Calculated properties

GaAs, Se–vacancy defect pair (Se_As–Vac_Ga), charge -1, spin 1/2, about Cs symmetry, nucleus: As with 4 Ga at 2.45 to 2.49 Å, 4.17 Å from the atom with the most spin, mean of 2 alike; PBEsol on HSE06 geometries (remark: probably depends on the cell's size; the isotropic part lacks core polarization; in a test radical the isotropic part was over 25% off the all-electron value); ⁷⁵As isotropic hfcc: 15.1 MHz; ⁷⁵As anisotropic hyperfine constant b (A∥ = a + 2b): 14.8 MHz